Computed values

Q: What does LDA give for a 2D slab of Sb2Te3 (R-3m) (2-layer-thick film)?
A: The CBM depth below vacuum is 4.36 eV.